DFT results

Formula & Symmetry & System & Method & Remark & ²⁹Si isotropic hf coupling (A$_{xx}$ + A$_{yy}$ + A$_{zz}$)/3 [MHz] & b(²⁹Si) (A∥ = a + 2b) [MHz] \\
\hline
diamond cubic Si & Fd-3m & Sb on Si's site next to a vacancy of Si, charge -2, spin 1/2, about D3d symmetry, nucleus: Si with 4 Si at 2.36 to 2.39 Å, 2.39 Å from the atom with the most spin, mean of 6 alike & PBEsol on HSE06 geometries & probably depends on the cell's size; sensitive to the k-mesh; rough, as it's sensitive to the k-mesh; the isotropic part lacks core polarization & -5.32 & -2.10 \\